Task: estimate the MACE-MPA-0+D3(BJ) (machine-learned potential) result for the aluminium niobate (001) surface (P2/c) (thickness t = 7.3 Å).
Answer: surface energy per unit area 1.49 J/m2

Q: What does PBEsol give for the ZnCaBa (110) surface (P4/mmm) (thickness t = 10.9 Å)?
A: The surface energy per unit area is 0.48 J/m2.

Task: estimate the PBEsol result for the (001) surface of PuSb (Fm-3m) (12.3 Å film).
Answer: surface energy per unit area 0.74 J/m2

Task: estimate the rMS-RPBEl result for the LiRb₂As (010) surface (Cmcm) (thickness t = 20.5 Å) (remark: doubtful: it includes the strain energy of another functional's geometry).
Answer: surface energy per unit area 0.45 J/m2

Q: What does PET-MAD-S 1.6 (machine-learned potential) give for the (110) surface of Ti2TaGe (P4/mmm) (9.4 Å film)?
A: The surface energy per unit area is 2.00 J/m2.

Q: What does r2SCAN+SOC give for the (110) surface of RaPo (Fm-3m) (12.9 Å film) (remark: doubtful: it includes the strain energy of another functional's geometry)?
A: The surface energy per unit area is 0.49 J/m2.

Task: estimate the PET-MAD-S 1.6 (machine-learned potential) result for the GaZnRu₂Sc₄ (112̄0) surface (R3̄m) (thickness t = 4.6 Å).
Answer: surface energy per unit area 1.47 J/m2

Q: What does HSE06 give for the AuRuLa₄ (110) surface (C2/c) (thickness t = 13.9 Å) (remark: doubtful: it includes the strain energy of another functional's geometry)?
A: The surface energy per unit area is 0.62 J/m2.

Q: What does HISS give for the ZnNiCoTi (110) surface (F4̄3m) (thickness t = 6.1 Å) (remark: doubtful: it includes the strain energy of another functional's geometry)?
A: The surface energy per unit area is 2.19 J/m2.

Task: estimate the PBEsol result for the AuPdBa₄ (001) surface (C2/c) (thickness t = 6.4 Å).
Answer: surface energy per unit area 0.35 J/m2

Task: estimate the GAM result for the NiPd₅ (101̄0) surface (R32) (thickness t = 5.4 Å) (remark: doubtful: it includes the strain energy of another functional's geometry).
Answer: surface energy per unit area 1.41 J/m2

Q: What does r2SCAN give for the Rh₂Cr (001) surface (I4₁/amd) (thickness t = 16.9 Å) (remark: doubtful: it includes the strain energy of another functional's geometry)?
A: The surface energy per unit area is 2.42 J/m2.